First-principles data

formula  symmetry  case  measured  functional  remark  result
ScAgCu2F8  I-4  +1.2% biaxial strain in the (001) plane  -  r2SCAN+D3(BJ)-ATM  -  largest spin moment on one atom 0.765 μB; energy relative to the unstrained cell 1.735 meV/atom; mean in-plane stress, positive in tension 1.934 GPa
In₂Se₅  No. 9  -3% axial strain along [100] at fixed cross-section  -  r2SCAN+D3(BJ)  -  calculated band gap 1.49 eV
MnPdP  No. 189  120° magnetically ordered state  -  HSE12s  -  density of states within about 0.2 eV of the Fermi level 0.311 states/eV per atom; largest spin moment on one atom 4.112 μB
Cu₆Si₂O₇  No. 13  -  -  HSEsol  -  calculated smallest direct gap 1.793 eV
RuF₂Cl₂  No. 65  -  -  r2SCAN+rVV10  not the ground state  volume 17.4 Å³/atom
Eu2CuH6  P-3m1  -  -  GGA-PBEsol  -  elastic constant C13 36.49 GPa; elastic constant C33 129.8 GPa; elastic constant C44 52.48 GPa; largest spin moment on one atom 6.513 μB; Poisson's ratio (Hill average) 0.235; longitudinal speed of sound in a polycrystal 4.364 km/s
Cs₂BaSn₂Te₄  No. 12  -  -  HSE  -  volume 43.3 Å³/atom
W₂Re₂S₇Te  No. 6  -  -  LDA  -  formation energy -0.76 eV/atom
Ca₂OS  No. 122  -  -  B1WC  -  calculated band gap 4.10 eV
MnFe₆Co  No. 25  -  -  MEAM (force field)  -  volume 11.7 Å³/atom
GeSc₂Se₄  -  2D sheet  -  TASK  doubtful  electron affinity 4.62 eV
CO₂  No. 136  under 8 GPa  -  rev-vdW-DF2  doubtful: two programs disagree under rev-vdW-DF2  calculated band gap 6.23 eV
Sc₂Ru₃Co  No. 166  under uniaxial strain of +1% in the [0001] direction  -  GGA-PBEsol  -  density of states within about 0.2 eV of the Fermi level 0.926 states/eV per atom; spin polarisation near the Fermi level -23.23 %; largest spin moment on one atom 0.523 μB; magnetocrystalline anisotropy (positive for an easy axis) 0.029 meV/atom; magnetocrystalline anisotropy per volume (positive for an easy axis) 0.302 MJ/m³; orbital moment of the most magnetic element 0.061 μB
C₂H₁₀N₂OSe₃W  No. 14  -  -  r2SCAN+D3(BJ)  -  formation energy -0.44 eV/atom
WRu8  I4/mmm  -  -  mTASK  -  calculated band gap 0.00 eV
TiRhCoGe  R3m  -0.8% biaxial strain in the (0001) plane  -  r²SCAN  -  calculated band gap 0.53 eV
GaSe  No. 225  -  GaSe (phase not stated): formation enthalpy = -158.99 kJ/mol (298 K)  SCAN+rVV10  -  formation energy -0.34 eV/atom
MgBr₂  No. 225  -  -  PET-OMAD-S (machine-learned potential)  doubtful: the cell is unstable against strain in DFT  elastic constant C11 117.7 GPa; elastic constant C12 16.61 GPa; elastic constant C44 -17.99 GPa
CS₁₄  No. 166  +3% biaxial strain in (0001), no Poisson relaxation  -  rVV10  -  electron effective mass 0.52 m_e
CSe₂  No. 164  -  -  BEEF-vdW  -  reflectance at 589 nm 52.73 %; refractive index at 589 nm 2.460; extinction coefficient at 589 nm 2.974; refractive index at 193 nm 0.379; extinction coefficient at 193 nm 2.187
wurtzite AlAs  No. 186  under uniaxial strain of -2% in the [0001] direction  unstrained AlAs (zincblende, F-43m): electron mass = 0.35 m_e (300 K)  PBEsol+D3  doubtful  electron effective mass 0.18 m_e
ψ-Au₃In₂  -  ε_biax = +0.8% in the (101̄0) plane  -  r²SCAN  -  volume 21.2 Å³/atom
PbCd₂ZnSe₄  No. 8  -  -  B3LYP  -  calculated smallest direct gap 2.198 eV
C₄H₆N₄O₄  No. 148  under 4 GPa  -  HSE06+D3(BJ)  -  calculated band gap 4.16 eV